When an O vacancy near the nitrided SiO$_{2}$/4H-SiC interface (polar faces) (nitrided SiO$_{2}$/4H-SiC(0001) interface 1 (Si face), 3.9 Å into the a-SiO$_{2}$, site coordinated by 2 Si) is calculated with hybrid DFT (HSE06) (remark: one site in one model; a metastable level; not converged with the cell's size; this method missed its lab check), the ε$_{vert}$(+2 → +1) − E$_{VBM}$ of 4H-SiC is 3.14 eV, the ionic relaxation energy in charge state +1 after a vertical transition from charge state +2 is 2.16 eV and the configuration-coordinate difference ΔQ between the +2 and +1 charge states is 3.8 amu^½ Å.